Mn4ZnGaC2 (P-6m2) was studied in PET-OMat-S (machine-learned potential) (remark: without LO-TO splitting), where its maximum zone-center phonon frequency (no LO-TO splitting) equals 632 1/cm.
AcSCl (110) (F-43m) (12.3 Å slab) was studied in HSE06, where its average nearest-neighbour interatomic distance equals 2.965 Å, its separation of the film's two opposite outermost atomic planes equals 10.53 Å and its smallest interatomic separation equals 2.861 Å.
The (11-20) surface of MgPb2S2Se (P3m1) (8.1 Å film) was studied in HSE03, where its ionization potential equals 5.31 eV.
Within rev-vdW-DF2, a neutral Pt vacancy (next to 1 S, 3 Se and 2 Te) in Pt4SSe5Te2 (Pm) (24-atom cell) is found to have an electronic DOS in a window of about ±0.4 eV centered on the Fermi energy of 0.384 states/eV per atom.
Within PBEsol, CaIn2 (11-20) (P63/mmc) (4.9 Å slab) is found to have a surface energy of 0.86 J m⁻².
Within r2SCAN+rVV10, TiPtNiZn (100) (I-4m2) (7.6 Å slab) is found to have a calculated band gap of 0.00 eV.
Within r2SCAN, Ti3MoRh2 (110) (P4/mmm) (6.6 Å slab) is found to have an electronic DOS in a window of about ±0.2 eV centered on the Fermi energy of 0.942 states/eV per atom.
Within r2SCAN, SrCo4O8 (R-3m) is found to have an electronic DOS in a window of about ±0.4 eV centered on the Fermi energy of 0.496 states/eV per atom, a spin polarisation in the vicinity of the Fermi level of -72.17 % and a largest atomic spin magnetic moment of 0.433 Bohr magnetons.